DFT results

crystal; system; theory; remark; unsigned vacuum potential jump ΔV_vac between opposite faces [eV]
t-ZrO2 (101) slab in vacuum (P42/nmc, 5 cation layers); 4 adsorbed HF per face per 45 Å² surface unit cell, indices based on a 3.6 × 3.6 × 5.2 Å unit cell; r2SCAN on r2SCAN+rVV10 geometries; "not checked against measurements; sensitive to the arrangement of H"; 0.01
a free-standing (100) film of 6 cation layers cut from monoclinic (P21/c) HfO2; with 1 HF taken up on each face per 27 Å² cell; PBEsol on r2SCAN+rVV10 geometries; "not checked against measurements; sensitive to the arrangement of H"; 0.00